| compound | space group | method | result |
|---|---|---|---|
| Na4MgSi2Te6 | C2 | r²SCAN+rVV10 shifted to the HSE06 gap | refractive index at 589 nm (nearly perpendicular to the bc plane) 2.60; refractive index at 589 nm (at 9° from c) 2.77; refractive index at 589 nm (along b) 2.86 |
| ScGaO3 | P63cm | r²SCAN shifted to the HSE06 gap | refractive index at 589 nm (across c) 2.00; refractive index at 589 nm (along c) 1.98 |
| Ac3Mg2TaO9 | P-3m1 | r²SCAN shifted to the HSE06 gap | refractive index at 589 nm (across c) 2.08; refractive index at 589 nm (along c) 2.10 |
| Na3Gd2(BO3)3 | Amm2 | r²SCAN shifted to the HSE06 gap | refractive index at 589 nm (along a) 1.75; refractive index at 589 nm (along b) 1.76; refractive index at 589 nm (along c) 1.74 |
| BaBi2B4O10 | P21/c | r²SCAN shifted to the HSE06 gap with spin–orbit coupling | refractive index at 589 nm (at 3° from c) 2.00; refractive index at 589 nm (along b) 2.03; refractive index at 589 nm (nearly perpendicular to the bc plane) 2.06 |
| CdZn2(BO3)2 | P1 | r²SCAN shifted to the HSE06 gap | refractive index at 589 nm (at 47° from b) 1.71; refractive index at 589 nm (at 42° from c) 1.80; refractive index at 589 nm (at 40° from a) 1.81 |
| SrPbMn2Cl8 | I-4m2 | r²SCAN+U+rVV10 shifted to the HSE06 gap | refractive index at 589 nm (across c) 1.81; refractive index at 589 nm (along c) 1.84 |
| Rb2AgAlH6 | I4/mmm | r²SCAN shifted to the HSE06 gap | refractive index at 589 nm (across c) 2.12; refractive index at 589 nm (along c) 2.11 |
| RbMg2In2Cl7 | C2/m | r²SCAN+rVV10 shifted to the HSE06 gap | refractive index at 589 nm (along b) 1.93; refractive index at 589 nm (at 35° from c) 1.93; refractive index at 589 nm (at 25° from a) 1.94 |
| CuAl2Se3I | Cm | r²SCAN+rVV10 shifted to the HSE06 gap | refractive index at 589 nm (along b) 2.48; refractive index at 589 nm (at 4° from a) 2.51; refractive index at 589 nm (nearly perpendicular to the ab plane) 2.55 |
| Cs3RbOs2O8 | P-3m1 | r²SCAN shifted to the HSE06 gap | refractive index at 589 nm (across c) 1.86; refractive index at 589 nm (along c) 1.91 |
| C16H14O2S | P-1 | r²SCAN+rVV10 shifted to the HSE06 gap | refractive index at 589 nm (along b) 1.60; refractive index at 589 nm (at 35° from a) 2.00; refractive index at 589 nm (at 28° from c) 3.11 |
| KCuHgF6 | P312 | r²SCAN shifted to the HSE06 gap | refractive index at 589 nm (across c) 1.64; refractive index at 589 nm (along c) 1.55 |
| Ba2LuUO6 | I4/m | r²SCAN+U shifted to the HSE06 gap | refractive index at 589 nm (across c) 2.04; refractive index at 589 nm (along c) 2.06 |
| C7H7BrSe | Pna21 | r²SCAN+rVV10 shifted to the HSE06 gap | refractive index at 589 nm (along a) 1.92; refractive index at 589 nm (along b) 1.70; refractive index at 589 nm (along c) 2.15 |
| BaMnO2Br | Cmcm | r²SCAN+U shifted to the HSE06 gap | refractive index at 589 nm (along a) 1.89; refractive index at 589 nm (along b) 1.77; refractive index at 589 nm (along c) 1.95 |